r2SCAN gives Sr2Cu12Zn5 in R-3m a volume-normalized absorption cross section of a small nanosphere in water (400–700 nm) of 23 μm²/μm³ and a volume-normalized absorption cross section of a small nanosphere in water (700–1350 nm) of 2.1 μm²/μm³.
r2SCAN predicts that Al$_{7}$Ba$_{2}$Mg in P$\bar{4}$m2 has an average Bader charge of Ba of 1.14 e, an average Bader charge of Mg of 1.39 e and an average Bader charge of Al of -0.52 e.